[binary-encounter-Bethe (BEB) theory on G0W0 levels//ωB97X-D3(BJ)] gaseous Ge(OH)(acac), name: (acetylacetonato)(hydroxo)germanium (remark: not checked against measurements): total electron-impact ionization cross section at 10 eV = 0.273 Å², total electron-impact ionization cross section at 12 eV = 1.08 Å², total electron-impact ionization cross section at 15 eV = 2.93 Å², total electron-impact ionization cross section at 20 eV = 7.30 Å², total electron-impact ionization cross section at 30 eV = 13.9 Å², total electron-impact ionization cross section at 50 eV = 19.6 Å²
[hybrid DFT (HSE06)] wurtzite AlN, pair made of substitutional calcium on the aluminum site and the hydrogen interstitial, spin state with total moment 1 μB for defect charge -1 and 0 μB for defect charge -2 (remark: one charge is never the lowest (negative U); the pair isn't bound at some charges; such values missed their lab check): energy released on relaxing charge state -1 from the equilibrium geometry of charge state -2 to its own = 1.12 eV, Huang–Rhys factor for lattice relaxation after the charge-state change -2 → -1, evaluated in charge state -1 = 18, effective vibrational quantum ħΩ at charge -1 along the generalized coordinate Q between charge states -1 and -2 = 56 meV, energy released on relaxing charge state -2 from the equilibrium geometry of charge state -1 to its own = 1.37 eV, Huang–Rhys factor for lattice relaxation after the charge-state change -1 → -2, evaluated in charge state -2 = 20, effective vibrational quantum ħΩ at charge -2 along the generalized coordinate Q between charge states -1 and -2 = 65 meV
[PBE0-D3(BJ)//ωB97X-D3(BJ)] the gas-phase protolysis W(CH3O)2Br3 + CH3OH → W(CH3O)3Br2 + HBr (remark: the same calculation in ωB97M-V missed its lab check on activation energies; the saddle lies below the separated products; strong spin-orbit coupling is left out): ΔH‡(298 K) relative to separated reactants on the doublet surface = -3.0 kJ mol⁻¹
[ωB97M-V/SMD//B3LYP-D4] second transition state in the aqueous oxidation of the Ge-Ge bond of GeH-Ge at a corner of a ten-atom cage cut from germanium and capped with H, as on a (111) face (a cluster model of germanium) by HO2⁻, 3 further explicit waters, etchant at 1 mol/L, multistep oxidation; at this point: Ge-O forms, Ge-Ge breaks, O-O breaks and H transfer: Ge–Ge(leaving group) Wiberg bond index = 0.54, net atomic charge of the germanium centre from intrinsic atomic orbitals = -0.06 e, q_IAO(leaving Ge) = 0.49 e, Wiberg index for the partially formed Ge-O bond = 0.20
[r2SCAN+rVV10] clean Si(001)-2×1, band of the antisymmetric C-H stretch of CH3 bonded to Ge (2 modes per cell) at the reacting site after the step GeH3CH3(g) → GeH2CH3* + H* (at the two atoms of one dimer (bare Si and bare Si)), 2.4 nm² cell (remark: the product may have lower forms): mean bond length ⟨r⟩ of the stretching bonds = 1.091 Å, bond-projected interatomic force constant in Cartesian coordinates = 30.8 eV/Å²
[r2SCAN ΔSCF on r2SCAN+rVV10 geometries] α-cristobalite SiO2(101) surface with 4.9 single silanol groups per nm², Si atom (in CH5O3Si; bonded to H, O and C, and to O of the surface) of the adsorbed product of the step O-SiH2Me* + O3 → O-SiHMe(OOOH)* (earlier: SiH3Me binds at O-H and loses H as H2), surface coverage 0.61 nm⁻² (remark: its lab check passed, but had no case like this; the product may have lower forms): Si 2p3/2 core-level binding energy (CLBE, from the surface's pre-adsorption vacuum level, aligned to one measured peak) = 107.45 eV, ΔEB(Si 2p3/2) relative to the substrate line = -1.19 eV, initial-state contribution to the Si 2p3/2 core-level shift relative to the substrate peak = -1.12 eV, final-state contribution to the Si 2p3/2 core-level shift relative to the substrate peak = -0.07 eV
[r2SCAN+rVV10] a single Pt adatom at a close-packed step of Ag(100) (remark: the adatom is metastable, as it's lower once it enters or rearranges the surface): adatom energy at the step bottom relative to the terrace = -0.447 eV
[r2SCAN ΔSCF on HSE06 geometries] HfO2/SiO2 on (001) Si0.75Ge0.25 coherently strained to silicon, Si atom (bonded to 1 H at 1.49 Å, 2 Si at 2.35 Å and 1 Ge at 2.40 Å; bonded to the added H; 1.5 Å into the Si0.75Ge0.25 from the Si0.75Ge0.25/SiO2 interface at the channel's upper face) at a Si vacancy with added H (charge -1; 2.6 Å into the Si0.75Ge0.25 from the Si0.75Ge0.25/SiO2 interface at the channel's upper face) in a stack (remark: atoms' shifts narrowly missed their lab check; one small model of the interface; the alloy is an ordered stand-in; the frozen core made Si's shifts 12% too large in test molecules): Si 2p XPS peak shift towards higher binding energy from the mean peak position inside defect-free Si0.75Ge0.25 = -0.36 eV
[DD-PBE0 on HSE06 geometries] monoclinic HfO2 in P21/c, Lu on Hf's site next to Nb on Hf's site, charge +1, spin 1/2, about C1 symmetry, nucleus: O with 3 Hf at 2.06 to 2.16 Å, 2.65 Å from the atom with the most spin (remark: the sign means little, as η is near 1): electric quadrupole interaction constant eQV_zz/h of O-17 = 1.09 MHz
[ωB97M-V/C-PCM//B3LYP-D4] acid hydrolysis of the Ge–O bond in the SiGe cluster model Ge(SiH3)3-OH by aqueous H3O⁺, plus 3 explicit H2O, etchant conc. 1 M, proceeding associatively (remark: this method missed its lab check; a structure keeps a stray imaginary mode): Gibbs free energy of the intermediate (adduct) relative to the separated reactants at 25 °C = 15.0 kJ mol⁻¹
[optB88-vdW//rev-vdW-DF2] transfer of one hydrogen atom from CH3CH2OH* to the surface, leaving CH3CHOH*, on Rh(111) initially covered with 1.9 Cp rings/nm², in-plane cell area 1.57 nm² (remark: not checked against measurements): reaction energy relative to isolated adsorbed species, without coadsorbate interactions = -0.03 eV
[r2SCAN+rVV10] wurtzite AlN with Hf on 6.25% of the cation sites and compensating vacancies on 2.08% of the cation sites, (0001) film at -2% biaxial strain, one quasi-random Al44Hf3N48 cell, lowest unconstrained path found for polarization reversal in 48 formula units (remark: not checked against measurements): transition-state energy for polarization switching, relative to the initial polar state = 83.3 meV per formula unit
[DFT (r2SCAN)] gallium zinc oxide (amorphous, 1 Ga per 5 Zn), O atom (bonded to 4 Zn; 3.84 Å from the defect) at interstitial H (charge +1; as a hydroxyl; nearest metals Zn at 2.4 Å, Zn at 2.4 Å, Zn at 2.5 Å, Zn at 2.5 Å and Zn at 2.7 Å) (remark: such values missed their lab check; a learned potential made the glass): nuclear quadrupole coupling constant C_Q of ¹⁷O = 1.43 MHz, EFG tensor asymmetry = 0.54
[hybrid DFT (HSE06)] alpha-Al2O3, pair made of substitutional hafnium on the aluminum site and substitutional zirconium on the aluminum site, charge +1, spin 1/2, about C3 symmetry, nucleus: Zr with 6 O at 2.02 to 2.18 Å, part of the defect and with the most spin (remark: hardly checked against measurements for such a metal; much of the isotropic part may be the PAW potential's error; the isotropic part is numerically unsure by about 3 MHz; the orbital term is left out, and may be large; the isotropic part lacks core polarization): A(⁹¹Zr) principal value (smallest in magnitude) = 5.49 MHz, intermediate-magnitude principal value of the ⁹¹Zr hyperfine tensor = 38.8 MHz, ⁹¹Zr hyperfine interaction tensor eigenvalue of greatest magnitude = 38.8 MHz
[ωB97M-V//ωB97X-D3(BJ)] bimolecular gas-phase exchange PtF6 + SiH(CH3)3 → PtHF5 + SiF(CH3)3 (remark: not checked against measurements; a species has a lower, rearranged form; strong spin-orbit coupling is left out): ΔH_rxn at 298 K = -266.2 kJ mol⁻¹, Gibbs free energy of reaction at 100 °C and 1 bar = -281.5 kJ mol⁻¹, Gibbs free energy of reaction at 200 °C and 1 bar = -285.4 kJ mol⁻¹, Gibbs free energy of reaction at 300 °C and 1 bar = -289.4 kJ mol⁻¹, Gibbs free energy of reaction at 400 °C and 1 bar = -293.3 kJ mol⁻¹
[DFT (r2SCAN)] indium gallium oxide (amorphous, 1 In per 5 Ga), O atom (bonded to 2 In and 1 Ga; 3.18 Å from the defect) at an O vacancy holding one H (charge +1; as H on metal; the missing O was bonded to 1 In and 2 Ga; nearest metals Ga at 2.0 Å, In at 2.1 Å, Ga at 3.0 Å, Ga at 3.1 Å and Ga at 3.6 Å) (remark: such values missed their lab check; a learned potential made the glass): nuclear quadrupole coupling constant C_Q of ¹⁷O = -3.80 MHz, EFG tensor asymmetry = 0.29